Simulation summary

Task: estimate the r2SCAN meta-GGA result for CaFe2BiO6 (R3, no. 146) (ferromagnetic (0001) planes stacked antiferromagnetically).
Answer: magnetic moment per atom 0.10 Bohr magnetons per atom

Q: What does BLYP+D3 give for CO2 (R-3c, no. 167) (under 4 GPa pressure)?
A: The lowest ω_opt(Γ) (< 0 if imaginary) is 59.25 cm-1.

Q: What does r2SCAN meta-GGA give for YCuHf2N4 (Cmcm, no. 63)?
A: The theoretical smallest direct gap is 0.585 eV.

Task: estimate the HSEsol result for CaLuSi2 (Amm2, no. 38).
Answer: theoretical bandgap energy 0.00 eV

Q: What does HSE06 hybrid DFT give for MnPd8 (I4/mmm, no. 139) (ferromagnetic (110) planes stacked antiferromagnetically)?
A: The mean density of states in a window of roughly ±0.4 eV centred on E_F is 0.603 states/eV per atom and the largest local spin magnetic moment μ_spin is 4.464 μB.

Q: What does DFT-LDA give for WZrSTe3 (P3m1) (remark: doubtful)?
A: The mean density of states in a window of roughly ±0.2 eV centred on E_F is 0.375 states/eV per atom.

Q: What does r2SCAN meta-GGA give for Nb4Ta3Mo2 (P-3m1) (at 6 GPa)?
A: The cell volume per atom is 16.9 Å^3/atom.

Task: estimate the PET-OMat-S (machine-learned potential) result for Li4Cu3 (I4/mmm, no. 139).
Answer: E_f -0.02 eV atom⁻¹

Task: estimate the HSE06 hybrid DFT result for BaLa5Se8 (I-4, no. 82).
Answer: cell volume per atom 27.4 Å^3/atom

Q: What does rSCAN give for Cs3H2F (Cmmm, no. 65)?
A: The hole effective mass m_h* harmonically averaged over directions is 0.683 m_e.

Q: What does optB88-vdW give for MoPd (Pm-3m, no. 221) (remark: doubtful: it includes the strain energy of another functional's geometry)?
A: The E_f is 0.46 eV atom⁻¹.

Q: What does r2SCAN meta-GGA give for LaNi3PtGa6 (Amm2, no. 38)?
A: The mean density of states in a window of roughly ±0.4 eV centred on E_F is 0.390 states/eV per atom.

Q: What does r2SCAN meta-GGA give for Mo3Pt5 (P4/mmm, no. 123)?
A: The cell volume per atom is 15.2 Å^3/atom.

Q: What does PET-OMat-S (machine-learned potential) give for CsMnBr3 (P63/mmc, no. 194) ((0001) biaxial strain, ε_∥ = +2%, ε_⊥ = 0) (remark: not the ground state)?
A: The total energy per atom referenced to zero strain is 2.104 meV per atom and the mean in-plane stress σ_∥ (positive = tensile) is 0.453 GPa.

Q: What does PET-OMat-S (machine-learned potential) give for MgHg2ZnS4 (R3m)?
A: The elastic constant C44 is 17.63 GPa, the VRH Poisson's ratio is 0.338, the polycrystalline longitudinal elastic wave velocity v_l is 3.907 km s⁻¹, the aggregate shear-wave velocity V_S is 1.933 km s⁻¹ and the Debye characteristic temperature from elastic data is 223.3 K.

Task: estimate the HISS result for C2H4N2NiSe4 (P21/c, no. 14).
Answer: m_e* 1.85 m_e